Computed values

r²SCAN gives a (100) film of RhPdAs (about 8 Å thick (on the ordered crystal's own axes), with Ir for the outermost Rh) a density of states within about 0.2 eV of the Fermi level of 0.528 states/eV per atom.
PBEsol gives Sc₃Zn₂In (P4/mmm) a density of states within about 0.2 eV of the Fermi level of 0.799 states/eV per atom, a shear modulus (Hill average) of 45.39 GPa, a Young's modulus (Hill average) of 114.7 GPa, an elastic constant C11 of 116.6 GPa, an elastic constant C12 of 57.74 GPa and an elastic constant C13 of 68.27 GPa.
HSE06 predicts that Fe₂Co (I4/mmm) has a density of states within about 0.2 eV of the Fermi level of 0.249 states/eV per atom, a spin polarisation near the Fermi level of -15.61 % and a largest spin moment on one atom of 3.135 μB.
HSE06 predicts that a (101̄0)-cut slab of InBiO₂ (~9 Å thick, indexed on the ordered crystal's axes, outermost Bi replaced by Sb) (remark: doubtful) has a density of states within about 0.2 eV of the Fermi level of 0.139 states/eV per atom.